With GGA-PBEsol, we obtain for YAu3B2 (P6/mmm) a bulk modulus of 166 GPa.

Calculations on MoPtAu (Cmmm) with HSE yield a bulk modulus of 230 GPa.

Calculations on triclinic C50H48N6S2 (No. 2) with rVV10 yield a bulk modulus of 11 GPa.

With MACE-MPA-0 (machine-learned potential), we obtain for tetragonal MgHgZn2O4 (No. 121) a bulk modulus of 105 GPa.

Calculations on tetragonal CoCu5Ni2 (No. 139) with EAM (force field) yield a bulk modulus of 129 GPa.

With r²SCAN, we obtain for TaZrSe2 (P63/mmc) a bulk modulus of 98 GPa.

Calculations on LaCu3O4 (Pm-3n) with GGA-PBEsol yield a bulk modulus of 168 GPa.

Calculations on orthorhombic In2AlNAs2 (No. 44) with PET-OMat-S (machine-learned potential) yield a bulk modulus of 73 GPa.

With PET-MAD-S 1.6+D3(BJ) (machine-learned potential), we obtain for C6H8Cl4Hg2N2 (P-1) a bulk modulus of 13 GPa.

Calculations on trigonal Ca2CdO3 (No. 164) with SevenNet-0+D3(BJ) (machine-learned potential) yield a bulk modulus of 117 GPa.

With PET-MAD-S 1.6 (machine-learned potential), we obtain for tetragonal Mo2WAl (No. 123) a bulk modulus of 210 GPa.

With PET-OMAD-S (machine-learned potential), we obtain for monoclinic LaAu3As2 (No. 12) a bulk modulus of 78 GPa.